Crystal	Space group	System	Method	Remark	Result
YSc2InN	P2/m	Ti substituting for Sc, 1 in 12	DFT (r2SCAN)	-	ΔE_sub 0.93 eV
CaTaN2	R-3m	(10-10) surface, 4.5 Å film	HSE03+SOC	-	density of electronic states g(E) within roughly 0.2 eV on either side of the Fermi level 0.272 states/eV per atom
LaScO3	P-6m2, No. 187	neutral oxygen vacancy defect (VO), 45-atom simulation cell	BEEF-vdW	doubtful: the moment doesn't fit the electron count, so bands are partly filled on this k-mesh	total spin magnetic moment of the cell 0.998 μB; maximum spin magnetic moment on a single atom 0.087 μB
DyCoIn5	P4/mmm, No. 123	magnesium on the indium site (MgIn) (12-fold site), substitution level 1/20	HSEsol	-	density of electronic states g(E) within roughly 0.4 eV on either side of the Fermi level 0.330 states/eV per atom; spin polarization P close to the Fermi level 0.05 %; total spin magnetic moment of the cell 25.36 μB; maximum spin magnetic moment on a single atom 5.095 μB
Ti2Pt3	Cmcm, No. 63	(010) surface, 7.1 Å thick	hybrid DFT (HSE06)	doubtful: it includes the strain energy of another functional's geometry	surface energy σ 1.66 J/m^2
BaNi4O8	R-3m	Si substituting for O (site 1 of 2), 1 in 16	DFT (PBEsol)	doubtful: a label or description may not fit the structure that was computed	ΔE_sub -2.26 eV
TiIn3	I4/mmm, No. 139	-	DFT (r2SCAN)	-	density of electronic states g(E) within roughly 0.2 eV on either side of the Fermi level 0.486 states/eV per atom; ⟨v_F⟩ 4.761 10⁵ m/s
CoPtNi2	P4/mmm	-	WC	-	density of electronic states g(E) within roughly 0.4 eV on either side of the Fermi level 1.356 states/eV per atom; spin polarization P close to the Fermi level -58.93 %; maximum spin magnetic moment on a single atom 1.808 μB
Y2ScGa3O9	P63	-	DFT (PBEsol)	-	YGaO3–ScGaO3 mixing energy (P63cm endmembers as reference) 0.454 meV per atom
HfTa4VC4	P2/m	neutral C interstitial, 30-atom cell, from the pure elements	DFT (LDA)	doubtful: it includes the strain energy of another functional's geometry	formation energy E_f -0.28 eV
ordered Sc0.75In0.125Al0.125N	P-42m, No. 111	neutral scandium vacancy defect (VSc) (site 2 of 3), 32-atom simulation cell	hybrid DFT (HSE06)	-	calculated occupied-unoccupied gap 0.000 eV
Ti2VCN2	I4/mmm, No. 139	-	PBEsol+DMFT	-	highest long-lived on-site d-electron moment in the paramagnetic (PM) phase 0.320 μB; largest instantaneous d-shell moment m_inst 1.791 μB